Simulation summary

r2SCAN+D3(BJ) run on A15 tungsten, (110) surface, d_slab = 15.1 Å finished: electronic DOS in a window of about ±0.2 eV centered on the Fermi energy = 0.717 states/eV per atom
GAM run on La5Cu4Zn [P4/mmm] finished: electronic DOS in a window of about ±0.2 eV centered on the Fermi energy = 1.150 states/eV per atom
HSE run on AlCuPdZn [F-43m], (110) surface, d_slab = 4.2 Å (remark: doubtful: the k-mesh, or the interpolation on it, may be too coarse) finished: electronic DOS in a window of about ±0.2 eV centered on the Fermi energy = 0.435 states/eV per atom
GGA-PBEsol run on TiTaSn [I4/mmm], (001) surface, 21.9 Å film finished: electronic DOS in a window of about ±0.2 eV centered on the Fermi energy = 0.604 states/eV per atom
LDA run on CaCoIrSi2 [I-4m2] finished: electronic DOS in a window of about ±0.2 eV centered on the Fermi energy = 0.345 states/eV per atom
r²SCAN run on ScMo5 [Cmmm], (010) surface, 9.6 Å film finished: electronic DOS in a window of about ±0.2 eV centered on the Fermi energy = 1.450 states/eV per atom
HSE run on orthorhombic Pt3Si, (001) surface, d_slab = 5.5 Å finished: electronic DOS in a window of about ±0.2 eV centered on the Fermi energy = 0.493 states/eV per atom
TASK run on HfNTa [P4/nmm], (100) surface, d_slab = 8.2 Å finished: electronic DOS in a window of about ±0.2 eV centered on the Fermi energy = 0.484 states/eV per atom
rVV10 run on NiS4Ta2 [P-3m1], 2D form, thickness 1 layer finished: electronic DOS in a window of about ±0.2 eV centered on the Fermi energy = 0.534 states/eV per atom, spin polarisation of the electronic states near the Fermi level = 27.73 %, largest single-site spin moment (m_max) = 0.415 μ_B, magnetocrystalline anisotropy K per atom (K > 0 for an easy axis) = -0.034 meV/atom, MCA energy per film area (positive: easy axis, negative: easy plane) = -0.389 mJ/m², orbital magnetic moment of the most magnetic element = 0.040 μ_B
rVV10 run on Te8Ti3V [R-3m], 2D form, 2L finished: electronic DOS in a window of about ±0.2 eV centered on the Fermi energy = 0.638 states/eV per atom, spin polarisation of the electronic states near the Fermi level = 41.58 %, largest single-site spin moment (m_max) = 1.418 μ_B
r²SCAN run on In3La3NiPt2 [P-62m] finished: electronic DOS in a window of about ±0.2 eV centered on the Fermi energy = 0.773 states/eV per atom
GGA-PBEsol run on InLa2Ni2 [P4/mbm] finished: electronic DOS in a window of about ±0.2 eV centered on the Fermi energy = 0.659 states/eV per atom
r2SCAN+SOC run on InY2Zn [Fm-3m], (110) surface, d_slab = 12.8 Å (remark: doubtful) finished: electronic DOS in a window of about ±0.2 eV centered on the Fermi energy = 0.943 states/eV per atom
r²SCAN run on Ni2Cu [I41/amd], (001) surface, 15.7 Å film finished: electronic DOS in a window of about ±0.2 eV centered on the Fermi energy = 0.937 states/eV per atom, largest single-site spin moment (m_max) = 0.707 μ_B
r²SCAN run on Cd2Pr, (10-10) slab, ≈9 Å thick, Cd → Li substitution at the outermost Cd sites finished: electronic DOS in a window of about ±0.2 eV centered on the Fermi energy = 1.039 states/eV per atom, spin polarisation of the electronic states near the Fermi level = 43.01 %, largest single-site spin moment (m_max) = 2.598 μ_B
r²SCAN run on TiNb4C4 [I4/m], (001) surface, 8.9 Å film (remark: doubtful) finished: electronic DOS in a window of about ±0.2 eV centered on the Fermi energy = 0.330 states/eV per atom